DFT results

| Crystal | System | Theory | Bond length O-O (to the surface) [Å] | Bond length O-Hf (to the surface) [Å] | Hydrogen-bond length from H to its acceptor (accepted from O) [Å] | Height above the adsorbate-free surface's top heavy atom [Å] |
|---|---|---|---|---|---|---|
| OH-terminated m-HfO2(001) (7.6 bridging OH nm⁻²) | O atom (bonded to O and Hf of the surface; accepting an H bond from O) of adsorbed atomic O, adsorbed at a surface density of 0.95 × 10¹⁴ per cm² | r2SCAN+rVV10 | 1.49 | 2.07 | 1.78 | 0.6 |